DFT results

r2SCAN+rVV10 run on HF adsorbed on α-cristobalite SiO2(101) with 4.9 Cl per nm², coverage 0.61 per nm², intact finished: deformation energy of the surface = 0.04 eV, deformation energy of the adsorbate = 0.00 eV, interaction energy of the deformed adsorbate and surface = -0.32 eV, nonlocal dispersion term of the adsorption energy = -0.10 eV, zero-point energy change on adsorption = 0.06 eV, highest harmonic wavenumber of the adsorbate = 3854 cm-1
r2SCAN+rVV10 run on atomic H adsorbed on β-Si3N4(0001) with 6.0 F and 6.0 NH per nm², surface coverage 0.67 /nm² finished: deformation energy of the surface = 0.00 eV, interaction energy of the deformed adsorbate and surface = -0.10 eV, nonlocal dispersion term of the adsorption energy = -0.05 eV, zero-point energy change on adsorption = 0.04 eV, highest harmonic wavenumber of the adsorbate = 241 cm-1